Simulation summary

Within vdW-DF3-opt2, the (100) InTi3 surface in I4/mmm (6.0 Å thick film) (remark: doubtful: it includes the strain energy of another functional's geometry) is found to have a surface energy of 1.93 J/m2. The point defect Se_{Te} (site 1 of 2) in InSbTe2 in R3m (on 1 of 14 sublattice sites) was studied in HSE06 hybrid DFT, where its calculated widest gap near the Fermi level equals 0.271 eV and its calculated gap between filled and empty levels equals 0.271 eV. Within HISS+SOC, the point defect As_{Sb} in InCdSbTe in R3m (on 1 of 7 sublattice sites) is found to have a calculated widest gap near the Fermi level of 0.794 eV and a calculated gap between filled and empty levels of 0.794 eV. ordered Sn0.5Ge1.5C3 in R3m was studied in DFT-LDA, where its calculated band gap equals 0.00 eV. The point defect Ga_{Co} (next to 6 Co, 2 Ni and 4 Pd) in Ni4PdCo3 in Pmm2 (on 1 of 12 sublattice sites) was studied in r2SCAN meta-GGA, where its lattice constant a equals 2.529 Å, its lattice constant b equals 3.501 Å, its lattice constant c equals 10.23 Å, its mean distance from the doped site to its 12 nearest neighbours equals 2.594 Å and its change in volume per atom equals 0.916 %. the (110) Nb6CP2 surface in C2/m (12.7 Å thick film) was studied in HSEsol (remark: doubtful: it includes the strain energy of another functional's geometry), where its surface energy equals 3.08 J/m2. the (100) SnAuCu surface in I4/mmm (6.1 Å thick film) was studied in r2SCAN+SOC (remark: doubtful: the k-mesh, or the interpolation on it, may be too coarse), where its work function equals 4.58 eV. Within CAM-B3LYP, Al2InNAs2 in I-4m2 is found to have a calculated widest gap near the Fermi level of 2.826 eV and a calculated gap between filled and empty levels of 2.826 eV. A film with its surfaces parallel to the (0001) planes of Co3Fe2 (film thickness ~10 Å, {111}-oriented with respect to the parent cubic axes) was studied in PBEsol+SOC (remark: not the ground state), where its work function equals 5.20 eV. The neutral point defect As_{P} (site 1 of 6) in In7P6As in P1 (cell size N_atoms = 28) was studied in HSE06 hybrid DFT, where its calculated widest gap near the Fermi level equals 1.302 eV and its calculated gap between filled and empty levels equals 1.302 eV. Within TASK, the (001) InIrO4 surface in P2_1/c (5.2 Å thick film) is found to have an ionization energy of 5.77 eV. Within DFT-LDA, Nb substituting for Mo in MoFeIr6 in P4/mmm (1 in 4) (remark: not the ground state; doubtful: it includes the strain energy of another functional's geometry) is found to have a substitution energy of -0.92 eV. Within r2SCAN meta-GGA, ZrCu3LiTe4 in P-43m is found to have a median energy of the optical transitions of 4.177 eV. Within PBEsol+U, V substituting for Mg (6-fold site) in Mg2TiO4 in P4122 (1 in 8) is found to have a net spin moment of the cell of 3 μB and a largest spin moment on one atom of 2.469 μB. Al2In3PSb4 in Cm was studied in HSE06 hybrid DFT, where its calculated widest gap near the Fermi level equals 0.787 eV and its calculated gap between filled and empty levels equals 0.787 eV. Within DFT (PBEsol), Al18Ni3TiTa2 in C2 is found to have a density of states within about 0.4 eV of the Fermi level of 0.372 states/eV per atom and an energy of mixing from TiNiAl6 and TaNiAl6 in the C2 structure of 0.849 meV/atom.